Within RPBE, orthorhombic TiSi2 (space group Cmcm, #63) (C49, axes ordered a < c < b, [001] uniaxial tension, transverse and shear stresses relaxed) (remark: not checked against measurements; in r2SCAN an instability sets in before the peak) is found to have a nominal tensile strain at the stress maximum of 20 %.
NH2NH adsorbed on Ru(10-15) precovered with 1.2 dmbd per nm² (1.69 nm² cell, dmbd: 2,3-dimethylbutadiene) was studied in r2SCAN+rVV10//rev-vdW-DF2 (remark: the same calculation in rev-vdW-DF2 missed its lab check on clean surfaces), where its formation energy (reference species: NH3(g), H2(g)) equals 0.16 eV.
The reaction Cd* + F* + H2(g) → CdH* + HF(g) at a top Cd atom (originally bonded to 7 F) on CdF2 surface with (111) orientation (cell area 1.50 nm²) was studied in RPBE//r2SCAN+rVV10 (remark: not checked against measurements; a state may be metastable), where its energy of reaction for ligand uptake equals 1.10 eV.
the reaction H2O* + O* → 2 OH* on Mo(110) precovered with 8.0 O per nm² (1.12 nm² cell) was studied in harmonic transition-state theory on r2SCAN+rVV10//rev-vdW-DF2 (remark: the same calculation in rev-vdW-DF2 missed its lab check on clean surfaces' barriers; the layer rearranges into a higher form than its reference, and a lower one may exist), where its log10 of the forward rate constant in s⁻¹ at 200 °C, per site at unit coverages equals 8.9, its log10 of the forward rate constant in s⁻¹ at 300 °C, per site at unit coverages equals 9.6, its log10 of the forward rate constant in s⁻¹ at 400 °C, per site at unit coverages equals 10.0 and its log10 of the reverse rate constant in s⁻¹ at 300 °C, per site at unit coverages equals 6.7.
the reaction Ni(tmeda)Cl2(g) + 8/3 SiH3N(CH3)2(g) → NiSi2(s) + tmeda(g) + 2/3 SiHCl3(g) + 8/3 HN(CH3)2(g) + 7/3 H2(g) (tmeda: tetramethylethylenediamine) was studied in RPBE//rev-vdW-DF2 (remark: this method missed its lab check, putting depositions too far uphill), where its E_elec(products) − E_elec(reactants) equals -1.90 eV, its reaction free energy at 200 °C with each gas at 1 bar equals -3.72 eV, its reaction free energy at 300 °C with each gas at 1 bar equals -4.09 eV and its reaction free energy at 400 °C with each gas at 1 bar equals -4.46 eV.
A C atom (in a molecule with no bond to the surface; bonded to H, 2 C and Hf; one of 5 alike) of intact adsorbed HfCp(NMe2)3 on (101) face of alpha-cristobalite SiO2 with 2.4 O-bound trimethylsilyl groups and 2.4 OH groups per square nanometre (at a coverage of 0.61/nm²) was studied in r2SCAN ΔSCF on r2SCAN+rVV10 geometries (remark: not checked against measurements; one of several forms of this termination), where its C 1s binding energy shift relative to C bonded to H, 2 C and Hf in gas-phase HfCp(NMe2)3 equals -0.74 eV, its initial-state part of the C 1s shift (relative to C bonded to H, 2 C and Hf in gaseous HfCp(NMe2)3) equals -0.09 eV and its final-state effect on the C 1s binding-energy shift with respect to C bonded to H, 2 C and Hf in gaseous cyclopentadienyltris(dimethylamido)hafnium equals -0.65 eV.
Within LAK on r2SCAN geometries, an O atom (bonded to 4 In; to 3 In without the defect; 2.70 Å from the defect) at interstitial H (charge -1; as H on metal; nearest metals In at 1.8 Å, In at 2.2 Å, In at 2.8 Å, Ga at 3.6 Å and In at 3.6 Å) in a-In–Ga–Zn–O with cation ratio In:Ga:Zn = 3:1:1 (remark: such values missed their lab check; a learned potential made the glass; the structure isn't a minimum in HSE06; usually not the lowest form at this charge; includes a lasting rearrangement of the glass) is found to have a NQCC C_Q for ¹⁷O of 5.67 MHz.
Within HSE06, the Mn_Ga–In_Ga pair in wurtzite GaN (space group P63mc, #186) (charge -1, spin 5/2, about Cs symmetry, nucleus: N with 2 Ga at 1.88 to 1.89 Å, 1 Mn at 2.06 Å and 1 In at 2.08 Å, 2.06 Å from the atom with the most spin) is found to have a site-projected net spin of p character (PAW sphere) of 0.021 electrons.
The Ti_Hf–Al_Hf pair in monoclinic HfO2 (space group P21/c, #14) (charge 0, spin 1/2, about C1 symmetry, nucleus: Al with 6 O at 1.85 to 2.10 Å, part of the defect, 2.1 Å from the atom with the most spin) was studied in DD-PBE0 on HSE06 geometries (remark: a lower, rearranged state exists), where its quadrupole coupling constant CQ(²⁷Al) equals 6.64 MHz and its site spin magnetisation (Voronoi-cell integration) equals -0.007 electrons.
An O atom (neighbours Ga at 1.86 Å (which has 5 O), Ga at 1.89 Å (5 O), In at 2.16 Å (5 O)) in InGaZnO4 with an amorphous structure (quenched sample no. 6, free of defects, convolved with a 1 eV broadening function, energies calibrated on the observed peak of ZnO) was studied in r2SCAN with a full core hole (remark: not checked against measurements; a learned potential made the glass), where its σ_peak (O K-edge absorption, 1st of 3 peaks) equals 0.97 Mb, its cross section at the 2nd of 3 maxima in the O K-edge NEXAFS equals 0.67 Mb and its σ_abs at the 3rd of 3 O K-edge peaks equals 0.76 Mb.
Within PBEsol, an α-In2Se3-type monolayer of In2SeTe2 (Se-In-Te-In-Te from the bottom) (the polar form is the one with its fourfold metal below, in the reversed form with its fourfold metal above, on the polar form's lattice) (remark: not checked against measurements) is found to have a step in the planar-averaged electrostatic potential, upper vacuum minus lower of 1.239 V.
Within r2SCAN+rVV10//rev-vdW-DF2, bond scission in adsorbed AlH(N(CH3)3) giving the adsorbates Al(N(CH3)3) and H on RuAl(110) with mixed Al/Ru termination (remark: this method puts whole depositions too far uphill; the slab's lower magnetic state isn't used) is found to have a ΔE_rxn (species adsorbed separately) of 0.01 eV.
Within RPBE//r2SCAN+rVV10, the reaction O(g) → O(surface) on Ge(110):H (1 ML H on the top Ge atoms) after adsorption of 4.4 O per nm² (cell area 1.36 nm²) (remark: r2SCAN+rVV10 missed its lab check on metals) is found to have an avg. reaction energy, zero to current coverage of -5.30 eV.
An O atom (neighbours Ga at 1.83 Å (which has 4 O), Zn at 2.00 Å (4 O), In at 2.11 Å (5 O); 2.72 Å from the defect) at an O vacancy (charge 0; the missing O was bonded to 2 In and 2 Zn; nearest metals Zn at 1.8 Å, In at 1.9 Å, Zn at 2.1 Å, In at 2.4 Å and Ga at 3.4 Å) in amorphous In-Ga-Zn oxide (In:Ga:Zn = 4:2:3) (1 eV broadening, energy scale calibrated to ZnO's measured peak) was studied in r2SCAN with a full core hole (remark: such values missed their lab check; a learned potential made the glass), where its O K-edge XAS peak position (5th of 5 peaks) equals 547.4 eV.
Within rev-vdW-DF2//r2SCAN+rVV10, the etch step (*NH)2(*O)Si(OH) + HF(g) + H2O(g) → (*NH)2SiF(OH) + *OH + H2O(g) (HF breaking the Si-O back bond, with H2O as the proton's relay) on non-crystalline Si2N2O with functional groups at areal densities of 1.7 nm⁻² (NH2), 3.4 nm⁻² (OH) and 3.4 nm⁻² (NH) (reacting Si: initial d(Si-O) = 1.62, 1.66 Å, d(Si-N) = 1.70, 1.73 Å, 1.66 Å bond broken, 1.18 nm² supercell) (remark: r2SCAN+rVV10 missed its lab check on barriers; a lower path may exist; its edge-sharing tetrahedra may be unusually reactive; one patch of a glass that a learned potential made; one site of one small amorphous model; the surface is metastable, as it has a lower form) is found to have an E(TS) − E(adsorbed reactants) of 2.32 eV, a saddle-point energy relative to the separated-reactant asymptote of 0.77 eV and a reverse activation barrier with respect to the adsorbed final state of 2.09 eV.
Within RPBE on PBEsol geometries, the S interstitial at a ⟨100⟩ edge dislocation in cubic Ta (space group Im-3m, #229) (Burgers vector b = ⟨100⟩, ξ = ⟨011⟩, glide on (011), linear defect density of 1 per 9.3 Å) (remark: the same calculation in r2SCAN missed its lab check) is found to have a defect–dislocation binding energy, positive for attraction of 2.58 eV.